Calculated properties

| crystal | system | theory | remark | result |
|---|---|---|---|---|
| H-terminated Si(001)-(2×1) except at the reaction site | reaction Si3H8(g) → SiH(SiH3)2* + H* (dissociative adsorption) at neighbouring atoms of two dimers in one row (bare Si and bare Si), slab model with a 2.36 nm² lateral cell | RPBE//r2SCAN+rVV10 | r2SCAN+rVV10 missed its lab check on barriers; the saddle may be that of another motion | E_a from the adsorbed state -0.06 eV; ΔE_TS with reactants at infinite separation as reference 0.17 eV; barrier for the reverse reaction 2.11 eV; ΔE‡_overall, largest rise from any state to a subsequent one 0.22 eV |
| OH-terminated α-cristobalite SiO₂(101), 4.9 single SiOH/nm² | reaction O-MoCl4* + H2S → O-MoCl3(SH)* + HCl (co-reactant's ligand exchange; following O-H* + MoCl5 → O-MoCl4* + HCl; the grafted Mo is bonded to one O of the surface), slab model with a 1.63 nm² lateral cell | HSE06-D3(BJ)//r2SCAN+rVV10 | r2SCAN+rVV10 missed its lab check on barriers | E_a from the adsorbed state 0.65 eV; ΔE_TS with reactants at infinite separation as reference -0.06 eV; activation energy of the reverse reaction starting from the adsorbed products 0.43 eV; overall barrier height, largest energy difference between any state and a later, higher one, counting desorption 0.73 eV |